Simulation summary

When a surface Ru atom (bonded to 9 Ru, and to F of the adsorbate; 1.2 Å below the adsorbate-free surface's top heavy atom) beside intact adsorbed CH3F on Ru(0001), with a quarter layer of O in hcp hollows (2×2) (coverage 0.99 per nm²) is calculated with PBEsol ΔSCF on r2SCAN+rVV10 geometries (remark: its lab check passed, but had no case like this), the core-level Ru 3d5/2 binding energy (from the Fermi level, calibrated to one measured line) is 279.66 eV and the core-level Ru 3d5/2 binding-energy shift (relative to the substrate's own line) is -0.33 eV.